{"compound": "reaction N2* → 2 N* on Si-terminated TiSi(210) (axes b < c < a)", "method": "optB88-vdW//rev-vdW-DF2", "remark": "the same calculation in rev-vdW-DF2 missed its lab check", "reaction barrier measured from the adsorbed reactant [eV]": 0.89, "Ea,app (from the gas-phase reactant) [eV]": 0.19}
{"compound": "the reaction CHCHCCCH* → CHCCCH* + CH* on Si-terminated IrSi(011) (axes b < a < c)", "method": "r2SCAN+rVV10//rev-vdW-DF2", "remark": "the same calculation in rev-vdW-DF2 missed its lab check", "reaction barrier measured from the adsorbed reactant [eV]": 1.83}
{"compound": "the reaction SiCl3CH3* → SiCl2CH3* + Cl* on Si-terminated tetragonal MoSi2(112)", "method": "r2SCAN+rVV10//rev-vdW-DF2", "remark": "the same calculation in rev-vdW-DF2 missed its lab check", "reaction barrier measured from the adsorbed reactant [eV]": 0.93, "Ea,app (from the gas-phase reactant) [eV]": 0.47}
{"compound": "the reaction CH2N* → CH2* + N* on Hf/N-terminated HfN(100)", "method": "RPBE//rev-vdW-DF2", "remark": "the program warned about an electronic state", "reaction barrier measured from the adsorbed reactant [eV]": 1.97}
{"compound": "reaction RhCp(CO)2* → Rh(CO)2* + (Cp)* on Si-terminated MnP-type RhSi(011) (axes b < a < c)", "method": "r2SCAN+rVV10//rev-vdW-DF2", "remark": "the same calculation in rev-vdW-DF2 missed its lab check; the saddle is mainly another motion than the bond's breaking", "reaction barrier measured from the adsorbed reactant [eV]": 0.35, "Ea,app (from the gas-phase reactant) [eV]": -1.87}
{"compound": "cyclo[CH(SiCl2)CHCHCHCH]* → cyclo[CH(SiCl)CHCHCHCH]* + Cl* on Ni-terminated δ-Ni2Si(100) (axes b < a < c)", "method": "RPBE//rev-vdW-DF2", "reaction barrier measured from the adsorbed reactant [eV]": 0.30}
{"compound": "reaction Mo(CH2CHCH2)Cp(CO)2* → MoCp(CO)2* + CH2CHCH2* on Mo(110) precovered with 1.7 CH2CHCH2 per nm²", "system": "surface cell area 1.75 nm²", "method": "rev-vdW-DF2", "remark": "this method missed its lab check on clean surfaces' barriers; an adsorbed state may be short-lived", "reaction barrier measured from the adsorbed reactant [eV]": 0.22}
{"compound": "Al(N(CH3)2)3I(ad) → Al(N(CH3)2)3(ad) + I(ad) on Al3Ta(110) (Al-terminated)", "method": "rev-vdW-DF2", "remark": "this method missed its lab check", "reaction barrier measured from the adsorbed reactant [eV]": 0.60}